Calculated properties

At the SCAN level, Al2NP (P3m1) (+2.4% biaxial strain in the (10-10) plane) shows a strain energy per atom of 12.50 meV atom⁻¹ and an average in-plane stress (tensile positive) of 5.986 GPa.
At the rVV10 level, ordered Sn₀.₅Ge₀.₅Te (#31) (biaxial ε_∥ = -1.5%, (010) plane) shows a strain energy per atom of 3.489 meV atom⁻¹ and an average in-plane stress (tensile positive) of -1.138 GPa.
According to EAM (force field), Ta3W2Pt5 (P4/mmm) (-0.75% biaxial strain in the (001) plane) (remark: doubtful: it relaxed to a cell whose proportions differ from the given one's by over 8%) has a strain energy per atom of 1.178 meV atom⁻¹ and an average in-plane stress (tensile positive) of -1.572 GPa.
At the r2SCAN level, NiAl5 (C2/m) (+1.5% biaxial strain in the (001) plane) (remark: doubtful) shows a strain energy per atom of 4.077 meV atom⁻¹.
At the MACE-MPA-0 (machine-learned potential) level, Zr₂TiSiO₈ (#119) (biaxial ε_∥ = +1%, (001) plane) shows a strain energy per atom of 2.299 meV atom⁻¹ and an average in-plane stress (tensile positive) of 2.990 GPa.
According to Tersoff (force field), ordered Ge₀.₀₆₂₅Si₀.₉₃₇₅ (#38) (biaxial ε_∥ = -0.8%, (010) plane) has a strain energy per atom of 1.519 meV atom⁻¹ and an average in-plane stress (tensile positive) of -1.568 GPa.
According to PBE+U, CuTlSe₂ (#122) (biaxial ε_∥ = +0.75%, (001) plane) has a strain energy per atom of 0.448 meV atom⁻¹ and an average in-plane stress (tensile positive) of 0.370 GPa.
According to PBE, ordered GaAs₀.₂Sb₀.₈ (#44) ([100] axis strained uniaxially by -0.75%) has a strain energy per atom of 0.461 meV atom⁻¹ and a uniaxial stress (+ tensile, − compressive) of -0.607 GPa.
At the PET-MAD-S 1.6 (machine-learned potential) level, Hf₂Ge (#140) (+3% equibiaxial strain in (100), other strain components zero) shows a strain energy per atom of 29.50 meV atom⁻¹ and an average in-plane stress (tensile positive) of 7.822 GPa.
According to LDA, a two-dimensional structure of ordered Ge₀.₅Sn₀.₅Se₂ (+2.4% in-plane biaxial strain) (remark: doubtful) has a strain energy per atom of 12.02 meV atom⁻¹.
According to EAM (force field), W₆Mo (#148) (biaxial ε_∥ = +3%, (0001) plane) has a strain energy per atom of 47.08 meV atom⁻¹ and an average in-plane stress (tensile positive) of 15.40 GPa.
At the PBEsol level, lanthanum sesquioxide (La₂O₃) (#191) (biaxial ε_∥ = -2%, (0001) plane) shows a strain energy per atom of 10.02 meV atom⁻¹ and an average in-plane stress (tensile positive) of -3.480 GPa.